* Sr₂La₂MgMnO₈ in P4/mmm, no. 123: r2SCAN+U principal EFG component Vzz at the Mn site -3.16 ×10²¹ V/m², η of the EFG at Mn 0.00, magnitude of CQ(Mn) 25.2 MHz, maximum manganese nuclear quadrupole resonance (NQR) frequency 7.56 MHz